{"compound": "monoclinic HfO2", "space_group": "P2_1/c", "system": "indium-for-hafnium substitution adjacent to an indium-for-hafnium substitution, most stable geometry for each charge state", "method": "r²SCAN", "remark": "not checked against measurements", "algebraically smallest eigenvalue of Pij, the elastic dipole tensor, in the 0 charge state (positive if the crystal expands) [eV]": 1.9, "median of the three elastic dipole tensor eigenvalues for the defect with charge 0 (positive when the crystal tends to expand) [eV]": 9.6, "largest principal value of the elastic dipole tensor in charge state 0 (positive for lattice expansion) [eV]": 15.1}
{"compound": "wurtzite AlN", "space_group": "P63mc", "system": "O on N's site next to Ti on Al's site, in its lowest form at each charge", "method": "r²SCAN", "remark": "not checked against measurements", "min eig(Pij), elastic dipole tensor, q = -1, EF − E_VBM = 0 (positive for expansion) [eV]": -0.7, "intermediate principal value of the elastic dipole tensor (positive = expansive) for charge state -1, Fermi level at the VBM [eV]": 14.7, "elastic dipole tensor, max. principal value (q = -1, EF at VBM, > 0 for expansion) [eV]": 15.5}
{"compound": "4H-SiC", "system": "scandium-for-silicon substitution adjacent to interstitial oxygen, most stable geometry for each charge state", "method": "r²SCAN", "remark": "the spin is unsure; not checked against measurements", "min eig(Pij), elastic dipole tensor, q = +1, EF − E_VBM = 0 (positive for expansion) [eV]": 6.1, "intermediate principal value of the elastic dipole tensor (positive = expansive) for charge state +1, Fermi level at the VBM [eV]": 27.5, "elastic dipole tensor, max. principal value (q = +1, EF at VBM, > 0 for expansion) [eV]": 43.1}